Within DFT (r2SCAN), a C_N center (site 2 of 6) in In₃GaAl₂N₆ [P1] (site fraction 1/12) is found to have an energy of substitution of 3.7 eV.
Within HSE06@PBE, a sheet of WSeTe [P-3m1] (3L) (remark: doubtful) is found to have an ionisation energy of 4.9 eV.
Within DFT (r2SCAN), a V_P⁰ center (site 4 of 5) in Ga₂Al₃P₅ [Cm] (30-atom supercell, elemental reference states) is found to have a formation energy of 4.5 eV.
Within SevenNet-0 (machine-learned potential), a Hᵢ⁰ center in PdTeSe [P3m1] (27-atom supercell, elemental reference states) is found to have a formation energy of 0.4 eV.
Co2CdSi [P4/mmm] was studied in DFT-PBE (remark: without LO-TO splitting), where its highest optical phonon frequency at Γ equals 366 cm^-1.
CaSiGe [R3m] was studied in PET-OMat-S (machine-learned potential), where its second-order elastic constant C44 equals 39.77 GPa, its Poisson's ratio from the Hill-averaged bulk and shear moduli equals 0.192, its polycrystalline longitudinal sound velocity equals 5.705 km s⁻¹, its polycrystalline transverse sound velocity equals 3.522 km s⁻¹ and its Debye temperature from elastic constants equals 403.9 K.
Within r2SCAN+D3(BJ), a sheet of 2H-NbS2 [P63/mmc] (1 layer) is found to have an E_form of -1.2 eV per atom.
Within DFT-PBEsol, the (11-20) surface of Al₂O₃ [R-3] (7.2-Å-thick slab) is found to have a computed E_g^dir of 3.534 eV. In the lab, bulk Al2O3 (α, R-3c) shows a band gap of 8.7 eV (single crystal).
Rb₃NaMg₄F₁₂ [Im-3m] was studied in vdW-DF-cx, where its computed energy band gap equals 6.8 eV.
Within DFT (r2SCAN), the (100) surface of Hf₆CN₅ [C2/m] (6.8-Å-thick slab) is found to have a surface energy of 1.6 J/m^2.
The (11-20) surface of MgCdS₂ [P3m1] (6.2-Å-thick slab) was studied in revPBE+D3, where its ionisation energy equals 6.2 eV.
A (100) film of HfO₂ (thickness ≈ 9 Å, Ti substituted for the outermost Hf) was studied in DFT-PBEsol, where its ionisation energy equals 5.8 eV.
The (110) surface of PtNi₃ [P4/mmm] (3.7-Å-thick slab) was studied in DFT-PBEsol, where its surface energy equals 2.4 J/m^2.
Within DFT-PBEsol, the (11-20) surface of InGaAs2 [P3m1] (10.3 Å film) is found to have a computed E_g^dir of 0.928 eV. As measured, Ga0.5In0.5As (alloy, F-43m) has a band gap of 0.72 eV (polycrystal, 300 K, direct, n = 5e16 to 2.5e18 cm-3, photoconductivity).
Within PET-OMAD-S (machine-learned potential), the (111) surface of Cu3Au-type Au₃Li (11.5-Å-thick slab) is found to have a surface energy of 0.9 J/m^2.
Within SevenNet-0 (machine-learned potential), NiPd₂Sb₄ [Cm] is found to have a Debye temperature from elastic constants of 109.2 K.